Computed values

1. TiVTc2 (Fm-3m), spin-orbit: if heavy: linear response in r²SCAN electron-phonon mass enhancement parameter λ 0.40
2. orthorhombic LiPd₃H₄ (No. 55): linear response in r²SCAN electron-phonon mass enhancement parameter λ 0.42